- orthorhombic In2Al2NP3 in #38, -1.5% biaxial strain in the (001) plane: r2SCAN energy relative to the unstrained cell 3.441 meV/atom, mean in-plane stress, positive in tension -1.871 GPa
- tetragonal strontium hafnate in #140, -0.75% biaxial strain in the (110) plane: optB88-vdW energy relative to the unstrained cell 1.865 meV/atom, mean in-plane stress, positive in tension -2.948 GPa
- K2Li3I5 in C2/m, +5.4% shear strain between [001] and [010]: LDA energy relative to the unstrained cell 2.858 meV/atom, shear stress 0.538 GPa
- monoclinic Zn2Sn2As3Sb in #5, -0.8% biaxial strain in the (001) plane: SG4 energy relative to the unstrained cell 1.081 meV/atom, mean in-plane stress, positive in tension -0.771 GPa
- monoclinic In2GaAlAs3P in #8, +1% biaxial strain in the (001) plane: r2SCAN energy relative to the unstrained cell 1.848 meV/atom, mean in-plane stress, positive in tension 1.180 GPa
- rhombohedral MgCdO2 in #166, +1.6% biaxial strain in the (0001) plane: PET-OMAD-S (machine-learned potential) energy relative to the unstrained cell 4.509 meV/atom, mean in-plane stress, positive in tension 3.877 GPa
- rhombohedral AlBN2 in #160, +3% biaxial strain in the (0001) plane, other dimensions held: PET-MAD-S 1.6 (machine-learned potential) energy relative to the unstrained cell 26.36 meV/atom, mean in-plane stress, positive in tension 16.20 GPa
- rhombohedral Cu4Ni2Sn3Sb3 in #155, +2% biaxial strain in the (11-20) plane: HISS (remark: doubtful) energy relative to the unstrained cell 5.177 meV/atom